Simulation summary

DFT (PBEsol) run on Ag3CuS2 (space group I41/a), +1.6% biaxial strain in the (001) plane, other dimensions held (remark: doubtful) finished: k at 589 nm = 1.278
DFT (r2SCAN) run on Tl4CdHgSi2Te8 (space group P-42m) (remark: doubtful) finished: k at 589 nm = 0.672
DFT (PBEsol) run on Ca2IrO4 (space group Cmce, #64), pressure: 8 GPa finished: k at 589 nm = 0.031, refractive index at 193 nm = 2.356, k at 193 nm = 0.972
GW (G₀W₀@r2SCAN) run on CuCd2GaS4 (space group Pmn21), on the lattice of CuCd2GaSe4 (remark: doubtful) finished: k at 589 nm = 0.242
DFT (r2SCAN) run on In2GaP2As (space group Immm), at 20 GPa (remark: doubtful) finished: k at 589 nm = 0.843
DFT (r2SCAN) run on Hg3MgS2Se2 (space group Cmm2, #35) (remark: doubtful: two programs disagree under PBEsol) finished: k at 589 nm = 0.456
DFT (r2SCAN) run on Hf3NbC2Si2 (space group P-6m2) (remark: doubtful: two programs disagree under PBEsol) finished: k at 589 nm = 2.813
evGW0@r2SCAN run on Ag4C4N4Te3S (space group Pm, #6) (remark: doubtful) finished: k at 589 nm = 0.000
r2SCANh run on beta-NiC2O4 finished: k at 589 nm = 0.000
DFT (PBEsol) run on CoNi7 (space group Fm-3m, #225) (remark: doubtful) finished: k at 589 nm = 4.435
revTPSS run on Sr2HgGe (space group Fm-3m) (remark: doubtful) finished: k at 589 nm = 3.785, k at 193 nm = 1.466
DFT (r2SCAN) run on PbSe2 (space group Pbcn, #60) (remark: doubtful) finished: k at 589 nm = 1.114